Computed values

At the r2SCAN+D3(BJ) level, Zn on the Hg site in HgO [C2/c, No. 15] (1 of 18 replaced) shows a lattice constant a of 6.325 Å, a lattice constant b of 3.485 Å, a lattice constant c of 6.552 Å, a mean distance from the doped site to its 2 nearest neighbours of 1.881 Å and a change in volume per atom of -2.487 %.
According to r2SCAN+SOC, YRhGe (1 1 0) [Pnma, No. 62] (3.6 Å thin film) (remark: doubtful: it includes the strain energy of another functional's geometry) has a surface energy of 1.58 J/m2.
At the r²SCAN level, Sc substituting for W in triclinic CuWO4 [P-1] (1 in 4) (remark: not the ground state) shows a computed gap between filled and empty levels of 0.218 eV.
According to r²SCAN, Sr2SnS3 [C2/c] has a median energy of the optical transitions of 4.705 eV.
At the HSE06 level, a neutral Zn vacancy (next to 2 Pd and 8 Zn) in ZrPdZn₁₁ [P-1, No. 2] (26-atom supercell) shows a density of states within about 0.4 eV of the Fermi level of 0.290 states/eV per atom.
According to WC, PtGaGe (1 1 0) [F-43m, No. 216] (10.5 Å thin film) (remark: doubtful) has a density of states within about 0.2 eV of the Fermi level of 0.401 states/eV per atom.
At the HSE06 level, W substituting for Ca in CaCuO2 [P4/mmm] (25% W) shows a density of states within about 0.4 eV of the Fermi level of 0.214 states/eV per atom.
According to HSE06, NaRuPb₂O₆ (0 0 1) [P2₁/c, No. 14] (12.1 Å thin film) has a work function of 4.51 eV.